DFT results

Task: estimate the r2SCAN + T-matrix and Boltzmann transport result for fluorine replacing carbon (F_{C}) in β-SiC (charge +3, no free-carrier scattering) (remark: this method missed its lab check on dopants that give free carriers; the defect's scattering is probably a little low; rough, as it's largely extrapolated to long waves; rough, as a distortion around the defect is nearly unstable).
Answer: lattice thermal conductivity at 300 K (1e21 defects/cm³) 76.3 W/(m K)